Compound; Case; Functional; Remark; Initial-state Ga 1s core-level shift (CLS) from the mean Ga binding energy in the defect-free film [eV]; Initial-state Ga 1s core-level shift (CLS) from the same atom's binding energy in the pristine structure [eV]
amorphous InGaZnO4 of low density (4.75 g/cm³); "Ga atom (bonded to 4 O; 3.63 Å from the defect) at an O vacancy holding one H (charge +1; as H on metal; the missing O was bonded to 1 In, 1 Ga and 2 Zn; nearest metals Zn at 1.7 Å, Zn at 1.9 Å, Ga at 2.2 Å, In at 2.5 Å and Zn at 3.1 Å)"; r²SCAN; "not checked against measurements; a learned potential made the glass; without the cell's charged background, about 0.2 eV higher per unit of positive charge; with the core hole its sign may differ"; 0.07; 0.01